Within HSE06, the (100) surface of TaV5C4 (C2/m) (18.4 Å film) is found to have a near-Fermi-level density of states (DOS, window half-width ≈ 0.2 eV) of 0.427 states/eV per atom.

Within PBEsol, a neutral As vacancy defect (VAs) in MoPAs (C2/m) (36 atoms per supercell, pure elements as reference) is found to have a defect formation enthalpy ΔHf of 2.21 eV.